HfF4(100) surface, reaction Hf* + 4 F* + 2 CH3CN(g) → Hf vacancy + HfF4(CH3CN)2(g) at a top Hf atom (originally bonded to 6 F), in-plane supercell area: 1.52 nm2 by rev-vdW-DF2//r2SCAN+rVV10 (remark: not checked against measurements) -> overall ΔE per removed atom 1.51 eV